Ti2Si2O7 (space group C2/m, no. 12), (111) surface plane; r²SCAN; surface energy per unit area: 1.14 J m-2